| Crystal | Space group | Case | Method | Remark | Result |
|---|---|---|---|---|---|
| one Cl atom on free-standing graphene with a divacancy whose 4 rim atoms each carry one H | - | - | r2SCAN+rVV10 | barely checked against measurements | E<sub>ads</sub> at the preferred site (vs. isolated atom, > 0 if bound) 1.35 eV; adsorption energy referenced to ½ Cl<sub>2</sub>, at the deepest site -0.06 eV; ΔE vs a pristine-sheet adatom (deepest site) -0.47 eV |
| cubic Cu | Fm-3m, No. 225 | pair of substitutional manganese (replacing copper) and interstitial oxygen atoms, separated by 3.05 Å, 3 host atoms adjacent to both, 6 Cu around O, 108-site supercell | RPBE on rescaled r2SCAN geometries | not checked against measurements | binding energy (positive for attraction) -0.010 eV |
| one Br atom on free-standing graphene with a divacancy rebuilt as three pentagons and three heptagons | - | - | rev-vdW-DF2 on r2SCAN+rVV10 geometries | barely checked against measurements | E<sub>ads</sub> at the preferred site (vs. isolated atom, > 0 if bound) 1.37 eV; adsorption energy referenced to ½ Br<sub>2</sub>, at the deepest site -0.13 eV; ΔE vs a pristine-sheet adatom (deepest site) -0.51 eV |
| Ir | Fm-3m | Cl-O pair (Cl off-centre on a vacant Ir site and O off-centre on a vacant Ir site), 108-site supercell | r²SCAN | this method missed its lab check on indium's pairs in Cu and Ag; may include binding to the vacancies beside the guests; the two sharing one site, which wasn't tried, may be lower; the interaction reaches far, so further shells and periodic images may matter | E<sub>b</sub> of the most stable configuration found (E<sub>b</sub> > 0 for attraction) 1.935 eV |
| cubic Mo | Im-3m, No. 229 | Ti_Mo–P_Mo defect pair, supercell, N<sub>sites</sub> = 108 | r²SCAN | this method missed its lab check on indium's pairs in Cu and Ag | E<sub>b</sub> of the most stable configuration found (E<sub>b</sub> > 0 for attraction) 0.016 eV |
| one Br atom on free-standing monolayer h-BN with a single-ring six-atom nanopore | - | - | r2SCAN+rVV10 | barely checked against measurements | E<sub>ads</sub> at the preferred site (vs. isolated atom, > 0 if bound) 3.47 eV; adsorption energy referenced to ½ Br<sub>2</sub>, at the deepest site -2.32 eV; ΔE vs a pristine-sheet adatom (deepest site) -2.95 eV |
| Al | Fm-3m | Mo-H pair (Mo on Al's site and interstitial H), 108-site supercell, 3.40 Å apart, sharing 2 host neighbours, H beside 4 Al | RPBE on rescaled r2SCAN geometries | not checked against measurements | binding energy (positive for attraction) 0.078 eV |
| tetragonal Al<sub>2</sub>Cu | I4/mcm, No. 140 | pair of substitutional manganese (replacing copper) and interstitial carbon atoms, θ phase, supercell of 96 sites, pair separation 2.15 Å, 2 common host neighbours, C coordinated by 4 Al | RPBE on rescaled r2SCAN geometries | not checked against measurements; the functionals find different magnetic states | binding energy (positive for attraction) 0.336 eV |
| one cadmium atom on free-standing monolayer 1H-MoSe<sub>2</sub> with oxygen in place of one selenium of the upper face | - | - | HSE06+rVV10 on r2SCAN+rVV10 geometries | the same calculation in r2SCAN+rVV10 missed its lab check | E<sub>bind</sub> at the most favourable binding site, free-atom reference, positive when bound 0.49 eV; energy at the penetration transition state, referenced to the free atom 3.96 eV; relative energy of the deepest site (zero: adatom on pristine sheet) -0.22 eV; energy at the top of the pass-through path measured from the adatom state on the pristine monolayer 4.22 eV |
| one Re atom on free-standing monolayer 1H-MoS2 with Re in place of one Mo | - | - | RPBE on r2SCAN+rVV10 geometries | the same calculation in r2SCAN+rVV10 missed its lab check; a lower state that displaces an atom of the sheet isn't counted | E<sub>bind</sub> at the most favourable binding site, free-atom reference, positive when bound 3.14 eV; relative energy of the deepest site (zero: adatom on pristine sheet) -2.16 eV |
| cubic AlNi | Pm-3m, No. 221 | Mn_Al–C_Ni pair with C off-center, CsCl structure, 108-atom host supercell | r²SCAN | not checked against measurements; the lone C has another site of nearly the same energy; may include binding to the vacancy beside C | E<sub>b</sub> of the most stable configuration found (E<sub>b</sub> > 0 for attraction) 0.610 eV |
| one F atom on free-standing graphene with a divacancy rebuilt as three pentagons and three heptagons | - | - | rev-vdW-DF2 on r2SCAN+rVV10 geometries | barely checked against measurements | E<sub>ads</sub> at the preferred site (vs. isolated atom, > 0 if bound) 3.15 eV; adsorption energy referenced to ½ F<sub>2</sub>, at the deepest site -1.98 eV; ΔE vs a pristine-sheet adatom (deepest site) -1.26 eV |